scalar-relativistic r2SCAN run on isolated neutral Sc–Ga atom pair, head-on impact, CM-frame energies, lowest electronic state obtained (remark: not checked against measurements) finished: distance of closest approach (at 1000 eV) = 0.523 Å, distance of closest approach (at 3000 eV) = 0.3584 Å